Formula  System  Functional  Remark  Result
single gas-phase pair of neutral Te and W atoms  lowest-energy electronic solution found, vs. two non-interacting atoms  scalar-relativistic Hartree-Fock  not checked against measurements; lacks spin-orbit coupling, which matters here  interaction energy (1.1 Å apart) 202.9 eV; interaction energy (1.2 Å apart) 135.7 eV; interaction energy (1.3 Å apart) 92.25 eV; interaction energy (1.4 Å apart) 62.55 eV; interaction energy (1.5 Å apart) 42.26 eV; interaction energy (1.6 Å apart) 28.34 eV
single gas-phase pair of neutral F and Ge atoms  lowest-energy electronic solution found, vs. two non-interacting atoms  scalar-relativistic PBE0  not checked against measurements  interaction energy (1 Å apart) 36.33 eV; interaction energy (1.1 Å apart) 18.08 eV; interaction energy (1.2 Å apart) 7.432 eV; interaction energy (1.3 Å apart) 1.320 eV; interaction energy (1.4 Å apart) -2.105 eV; interaction energy (1.5 Å apart) -3.941 eV
an isolated pair of neutral Li and Na atoms  lowest electronic state found, relative to the separate atoms  scalar-relativistic CCSD(T)  not checked against measurements  interaction energy (0.05 Å apart) 6909.8 eV; interaction energy (0.07 Å apart) 4445.1 eV; interaction energy (0.1 Å apart) 2684.7 eV; interaction energy (0.125 Å apart) 1902.0 eV; interaction energy (0.15 Å apart) 1403.3 eV; interaction energy (0.2 Å apart) 829.4 eV
single gas-phase pair of neutral Zn and Ir atoms  lowest-energy electronic solution found, vs. two non-interacting atoms  scalar-relativistic PBE0  not checked against measurements; lacks spin-orbit coupling, which matters here  interaction energy (1 Å apart) 167.9 eV; interaction energy (1.1 Å apart) 104.8 eV; interaction energy (1.2 Å apart) 66.08 eV; interaction energy (1.3 Å apart) 41.98 eV; interaction energy (1.4 Å apart) 26.58 eV; interaction energy (1.5 Å apart) 16.61 eV
single gas-phase pair of neutral Ca and Cr atoms  lowest-energy electronic solution found, vs. two non-interacting atoms  scalar-relativistic Hartree-Fock  not checked against measurements  interaction energy (0.5 Å apart) 944.0 eV; interaction energy (0.6 Å apart) 545.4 eV; interaction energy (0.7 Å apart) 304.2 eV; interaction energy (0.8 Å apart) 181.0 eV; interaction energy (0.9 Å apart) 118.1 eV; interaction energy (1 Å apart) 78.64 eV
single gas-phase pair of neutral Be and B atoms  lowest-energy electronic solution found, vs. two non-interacting atoms  scalar-relativistic Hartree-Fock  not checked against measurements  interaction energy (0.05 Å apart) 4344.0 eV; interaction energy (0.07 Å apart) 2811.7 eV; interaction energy (0.1 Å apart) 1725.6 eV; interaction energy (0.125 Å apart) 1250.2 eV; interaction energy (0.15 Å apart) 948.0 eV; interaction energy (0.2 Å apart) 588.8 eV
single gas-phase pair of neutral Au and Hg atoms  lowest-energy electronic solution found, vs. two non-interacting atoms  scalar-relativistic LDA  not checked against measurements  interaction energy (1 Å apart) 375.2 eV; interaction energy (1.1 Å apart) 241.5 eV; interaction energy (1.2 Å apart) 156.8 eV; interaction energy (1.3 Å apart) 102.0 eV; interaction energy (1.4 Å apart) 66.70 eV; interaction energy (1.5 Å apart) 43.15 eV
an isolated pair of neutral Be and Bi atoms  lowest electronic state found, relative to the separate atoms  scalar-relativistic Hartree-Fock  not checked against measurements; lacks spin-orbit coupling, which matters here  interaction energy (1.4 Å apart) 13.47 eV; interaction energy (1.5 Å apart) 9.426 eV; interaction energy (1.6 Å apart) 6.487 eV; interaction energy (1.8 Å apart) 2.974 eV; interaction energy (2 Å apart) 0.876 eV; interaction energy (2.2 Å apart) -0.057 eV